First-principles data

IrFe6Si (space group P4/mmm, no. 123), Mössbauer signal from 193Ir nuclei by r²SCAN -> Ir isomer shift relative to Ir metal 0.95 mm/s
IrMgBi2O6 (space group P21/c, no. 14), Mössbauer signal from 193Ir nuclei by r²SCAN -> Ir isomer shift relative to Ir metal -1.09 mm/s
TaIrIn7O8 (space group F-43m, no. 216), Mössbauer signal from 193Ir nuclei by r²SCAN -> Ir isomer shift relative to Ir metal -0.59 mm/s, quadrupole splitting (QS) at the Ir site 0.00 mm/s
Ga2IrRhLa (space group I-4m2, no. 119), Mössbauer signal from 193Ir nuclei by r²SCAN -> Ir isomer shift relative to Ir metal -0.04 mm/s
IrTi2S6 (space group C2/m, no. 12), Mössbauer signal from 193Ir nuclei by r²SCAN+rVV10 -> Ir isomer shift relative to Ir metal -0.62 mm/s
Sc4CoIr2 (space group R-3m), 193Ir Mössbauer spectrum by r²SCAN -> Ir isomer shift relative to Ir metal 2.58 mm/s
In6Ir (space group P4/mmm, no. 123), Mössbauer signal from 193Ir nuclei by r²SCAN -> Ir isomer shift relative to Ir metal -0.21 mm/s
IrMoTi2 (space group Fm-3m, no. 225), Mössbauer signal from 193Ir nuclei by r²SCAN -> Ir isomer shift relative to Ir metal 1.67 mm/s, quadrupole splitting (QS) at the Ir site 0.00 mm/s
PdIrTi (space group Cmcm, no. 63), Mössbauer signal from 193Ir nuclei by r²SCAN -> Ir isomer shift relative to Ir metal 1.01 mm/s
In3Ir2NiMg3 (space group P-62m, no. 189), Mössbauer signal from 193Ir nuclei by r²SCAN -> Ir isomer shift relative to Ir metal -0.14 mm/s
La2IrPd3Ga4 (space group P-4m2), 193Ir Mössbauer spectrum by r²SCAN -> Ir isomer shift relative to Ir metal 0.22 mm/s
IrZrLa (space group P4/nmm, no. 129), Mössbauer signal from 193Ir nuclei by r²SCAN -> Ir isomer shift relative to Ir metal 2.55 mm/s